First-principles data

According to r2SCAN, a film with its surfaces parallel to the (110) planes of Au3Pt (approx. thickness: 8 Å, orientation: {100} (parent cubic basis), substitution: Cu for outermost Au) has a vacuum work function of 4.7 eV. According to PBEsol, a Ge atom occupying a Bi lattice site (next to 2 S and 4 Te) in a sheet of Bi2S4Sb4Te5 (1 of 4 replaced) has a vacuum work function of 5.1 eV. At the TASK level, a (110)-oriented AuPtTi surface (I4mm) (11.8 Å thick film) shows a vacuum work function of 4.3 eV. At the PBEsol level, a (10-10)-oriented NZr2 surface (P-3m1) (8.5 Å thick film) shows a vacuum work function of 3.2 eV. According to HSE06, a (11-20)-oriented AsSc2Se surface (R-3m) (9.5 Å thick film) has a vacuum work function of 3.2 eV. According to PBEsol, the (010) surface of Mo2C (Pnnm) (13.0 Å film) has a vacuum work function of 3.8 eV. When Mo2C (phase not stated) is measured, the work function is 4.74 eV. At the PBEsol level, a (110)-oriented Ir2Sn3 surface (C2/c) (10.3 Å thick film) shows a vacuum work function of 4.5 eV. According to HSE06, a (010)-oriented Hf2In3Zr surface (Cmmm) (13.1 Å thick film) has a vacuum work function of 4.0 eV.